r2SCAN+rVV10 run on Si(110):H with one H on every top-layer Si atom, plus 6.4 adsorbed H per nm², surface area of 1.25 nm² per cell (remark: a rebuilt layer, which a real surface needn't reach; from a provisional projection) finished: initial-state average ICOHP of the back bonds to Si left unbroken, for surface Si that gains 1 added H neighbours = -5.54 eV, ICOHP_avg,after of retained Si–Si back bonds for surface Si coordinated by 1 added H = -5.55 eV